DFT results

MgCdZnO$_3$ (space group Cm), sheared by +3% between the [010] and [001] axes
functional: SevenNet-l3i5 (machine-learned potential)
lowest optical-branch frequency at the BZ center (negative for an imaginary mode): 88.16 1/cm

ordered CuCl$_{0.75}$Br$_{0.25}$ (space group P3m1)
functional: PET-MAD-S 1.6 (machine-learned potential)
lowest optical-branch frequency at the BZ center (negative for an imaginary mode): 26.50 1/cm

P-gold(I) bromide, (001)-plane biaxial strain: +2.4%
functional: PBE+D3(BJ)
lowest optical-branch frequency at the BZ center (negative for an imaginary mode): 22.93 1/cm
mean electronic dielectric constant ε$_∞$: 5.958
static refractive index n(0) averaged over directions: 2.441

MnZnCo$_4$S$_8$ (space group F$\bar{4}$3m)
functional: PET-OMat-S (machine-learned potential)
lowest optical-branch frequency at the BZ center (negative for an imaginary mode): 134.0 1/cm